Calculated properties

## surface step Sc(CH3)I2* + H* → ScI2* + CH4* on the Al/Sc-terminated (111) face of Al3Sc
rev-vdW-DF2 results
remark: this method puts whole depositions too far uphill
ΔE of reaction with adsorbates at infinite separation: 0.15 eV

## gaseous RhO, name: rhodium monoxide
ωB97X-D3(BJ) results
zero-point energy correction: 0.054 eV
harmonic vibrational frequency: 870 cm-1

## wurtzite ZnO (P63mc), Pd on Zn's site
DD-RSH-CAM results
PL FWHM (300 K, hole capture, initial charge 0): 0.59 eV

## m-ZrO2 (100) slab in vacuum (P21/c, 6 cation layers), 1 O per face in a 28 Å² surface unit cell, each replaced with 2 F
LDA on r2SCAN+rVV10 geometries results
remark: not checked against measurements
surface energy per unit area (mean of both faces, relative to the crystal and free HF and H2O at 0 K): 0.42 J m⁻²
energy measured from bulk monoclinic (P21/c) and reservoirs of free HF and H2O at 0 K: 120.5 meV per cation
ΔE per O → 2 F exchange vs. the bare slab (HF in, H2O out, negative if favorable): -2.419 eV
absolute vacuum-level difference between the two surfaces: 0.01 eV